{"formula": "ordered Sn0.125Si0.375Ge0.5", "sg": "#156", "case": "substitutional Bi impurity at the Sn site (Bi_Sn), on 1 of 4 sublattice sites", "xc": "DFT (PBEsol)", "substitutional energy [eV]": 0.86}
{"formula": "Nb1 S1 Se1", "sg": "#187", "case": "substitutional Ta impurity at the Nb site (Ta_Nb) (next to 6 S), on 1 of 8 sublattice sites", "xc": "DFT (r2SCAN)", "remark": "doubtful: it includes the strain energy of another functional's geometry", "substitutional energy [eV]": -0.13}
{"formula": "Mg1 O6 Sn2 Zn1", "sg": "#146", "case": "substitutional Al impurity at the Zn site (Al_Zn), on 1 of 4 sublattice sites", "xc": "DFT (r2SCAN)", "substitutional energy [eV]": -1.90}
{"formula": "Au4 Bi1 Pb1", "sg": "#119", "case": "substitutional Sn impurity at the Bi site (Sn_Bi), doped at 1 in 4, biaxially strained by -0.8% in the (001) plane", "xc": "PET-OMat-S (machine-learned potential)", "substitutional energy [eV]": 0.06}
{"formula": "Ba1 C1 Cd2 Te1", "sg": "#156", "case": "substitutional Br impurity at the Te site (Br_Te), on 1 of 6 sublattice sites", "xc": "PBE+D3", "remark": "doubtful: it includes the strain energy of another functional's geometry", "substitutional energy [eV]": -0.68}
{"formula": "In2GaPAs2", "sg": "Imm2", "case": "Cd substituting for In (next to 4 As), 1 in 10", "xc": "DFT (PBEsol)", "remark": "doubtful: it includes the strain energy of another functional's geometry", "substitutional energy [eV]": 0.78}
{"formula": "Na3BN2", "sg": "P21/c", "case": "Ge substituting for B, 1 in 4", "xc": "MACE-MPA-0 (machine-learned potential)", "substitutional energy [eV]": 3.29}
{"formula": "rutile tin dioxide", "sg": "#136", "case": "substitutional In impurity at the Sn site (In_Sn), on 1 of 8 sublattice sites", "xc": "DFT (PBEsol)", "substitutional energy [eV]": 2.36}
{"formula": "CsCl-type ScCu", "case": "substitutional W impurity at the Sc site (W_Sc), on 1 of 16 sublattice sites", "xc": "DFT (PBEsol)", "remark": "doubtful: it includes the strain energy of another functional's geometry", "substitutional energy [eV]": 2.27}
{"formula": "tetragonal PTO", "case": "substitutional In impurity at the Ti site (In_Ti), on 1 of 6 sublattice sites", "xc": "DFT (PBEsol)", "substitutional energy [eV]": 6.30}
{"formula": "Cu2GaAlO4", "sg": "P-3m1", "case": "Sn substituting for Al, under -1.2% of biaxial strain in the (0001) plane, 1 in 4", "xc": "MACE-MPA-0 (machine-learned potential)", "substitutional energy [eV]": 5.67}
{"formula": "Hf1 S1 Se3 Ti1", "sg": "#156", "case": "substitutional Cl impurity at the Se site (Cl_Se) (site 3 of 3), on 1 of 12 sublattice sites", "xc": "optB88-vdW", "remark": "doubtful: it includes the strain energy of another functional's geometry", "substitutional energy [eV]": -1.05}
{"formula": "C1 Si1 Sn2", "sg": "#115", "case": "substitutional Bi impurity at the Sn site (Bi_Sn), on 1 of 16 sublattice sites", "xc": "DFT (PBEsol)", "substitutional energy [eV]": 1.08}
{"formula": "ordered Ge0.5Si4.5C", "sg": "#6", "case": "substitutional Ga impurity at the Si site (Ga_Si) (site 3 of 9), on 1 of 18 sublattice sites", "xc": "PET-OMat-S (machine-learned potential)", "substitutional energy [eV]": -0.13}
{"formula": "tausonite (STO)", "case": "substitutional F impurity at the O site (F_O), on 1 of 24 sublattice sites", "xc": "DFT (PBEsol)", "remark": "doubtful", "substitutional energy [eV]": -0.48}
{"formula": "C6 Si5 Sn1", "sg": "#8", "case": "substitutional P impurity at the C site (P_C) (site 4 of 6), on 1 of 12 sublattice sites", "xc": "DFT (PBE)", "substitutional energy [eV]": 2.52}